DFT results

We ran r2SCAN on the (100) surface of FePdNi4 in C2/m (7.5 Å film) and found that its work function is 4.31 eV.
We ran HISS on hexagonal Fe3Al2Si(10-10) in P6_3/mmc, #194 (12.4 Å thick film) and found that its work function is 4.33 eV.
We ran PBEsol on tetragonal CrB(100) in I4_1/amd, #141 (5.8 Å thick film) and found that its work function is 4.60 eV. Experimentally, CrB (Cmcm) has a work function of 3.02 eV (extrapolated to 0 K from linear high-temperature dependence).
When a (110) film of Cs2TcBr6 (about 11 Å thick (on the ordered crystal's own axes)) is calculated with HSE03 (remark: doubtful: the run may have ended in a false, metastable or unconverged electronic or spin state), the work function is 5.72 eV.
We ran r2SCAN+SOC on the (110) surface of TiRhCu in I4mm (6.7 Å film) and found that its work function is 4.53 eV.
When a (0001) thin film of MnAu3 (~9 Å thick, outermost Au replaced by Cu) is calculated with r2SCAN, the work function is 4.34 eV.
When hexagonal ZrPdSn(11-20) in P6_3/mmc, #194 (9.3 Å thick film) is calculated with HSE06, the work function is 4.45 eV.
We ran r2SCAN+rVV10 on orthorhombic NiSnSb(010) in Pmn2_1, #31 (10.9 Å thick film) and found that its work function is 4.53 eV.
When a (110) thin film of ordered PdIn0.5Al0.5 (~9 Å thick, outermost Al replaced by Zn) is calculated with r2SCAN, the work function is 4.62 eV.
When the (110) surface of Mo2RuCu in P4mm (9.0 Å film) is calculated with SOGGA, the work function is 4.82 eV.
When monoclinic Ag2In3(110) in C2/m, #12 (9.0 Å thick film) is calculated with PBEsol, the work function is 4.06 eV.
When a sheet of HfSbS4 in C2/m (2 layers) is calculated with HSE06+D3(BJ) (remark: doubtful), the work function is 5.95 eV.
We ran OFR2 on tetragonal YAgCu(110) in I4mm, #107 (10.0 Å thick film) and found that its work function is 3.44 eV.
We ran PBEsol on the (10-10) surface of ZrNi2Si in P63/mmc (3.4 Å film) and found that its work function is 3.67 eV.
When the (11-20) surface of Nb2GaC MAX phase in P63/mmc (6.2 Å film) is calculated with PBEsol, the work function is 3.59 eV.
We ran PBEsol on a (111) thin film of Ti6In2N (film thickness ~10 Å, plane indexed on the ordered lattice, Fe replacing the outermost In atoms) and found that its work function is 4.27 eV.